* h-TiAl2, +2.25% [001]/[010] shear strain: v2-sregTM reflectance at 589 nm 56.14 %, n at 589 nm 3.133, extinction coefficient at 589 nm 3.390, n at 193 nm 1.188, extinction coefficient at 193 nm 3.159
* orthorhombic Al1 Au1 Mn1 Ni1 in Pmmm: LDA (remark: not the ground state) density of electronic states g(E) within roughly 0.2 eV on either side of the Fermi level 0.763 states/eV per atom, average band velocity magnitude at EF 2.164 10⁵ m/s, spin polarization P close to the Fermi level -76.80 %, GH 73.81 GPa, isotropic Young's modulus in the Voigt–Reuss–Hill (VRH) scheme 195.6 GPa, largest single-site spin moment (m_max) 2.897 μ_B